Calculated properties

melt-quenched amorphous Si0.84Ba0.06Al0.05B0.05O0.27N1.08 was studied in r²SCAN with HSE06's shift (remark: a learned potential made the glass), where its theoretical Tauc gap equals 4.60 eV and its refractive index at 633 nm equals 1.935.
Within r²SCAN with HSE06's shift, amorphous La42Ti38Al20 oxide (remark: a learned potential made the glass) is found to have a theoretical Tauc gap of 4.68 eV and a refractive index at 633 nm of 2.071.
Within r²SCAN with HSE06's shift, melt-quenched amorphous 47La2O3-30Sc2O3-23Al2O3 (mol%) (remark: a learned potential made the glass) is found to have a theoretical Tauc gap of 5.38 eV and a refractive index at 633 nm of 2.004.
melt-quenched amorphous As29Te44Se27 was studied in r²SCAN with HSE06's shift (remark: a learned potential made the glass; this method failed a lab check: Tauc gap, between like materials), where its theoretical Tauc gap equals 0.943 eV.